crystal  space group  case  functional  remark  average band velocity magnitude at EF [10⁵ m/s]
TaSn  P6_3/mmc, hexagonal  -  rSCAN  doubtful  3.054
SiGa  I-4m2  -  PBEsol  doubtful  11.82
CaIn2Sb  P4/mmm, tetragonal  -  r2SCAN  doubtful  8.039
B2 FeSi  -  -1.5% uniaxial strain along [001]  r2SCAN  doubtful  1.504